Crystal, Case, Theory, Lowest Γ-point phonon frequency excluding acoustic modes (imaginary reported as negative) [cm^-1]
PbFI, two-dimensional crystal, SevenNet-0 (machine-learned potential), 33.16